DFT results

formula & space group & method & maximum long-time d-shell magnetic moment in the paramagnetic phase [μ_B] & highest instantaneous on-site magnetic moment of the d electrons [μ_B] \\
\hline
MnRhPtIn & F$\bar{4}$3m, cubic & PBEsol+DMFT & 4.017 & 4.107 \\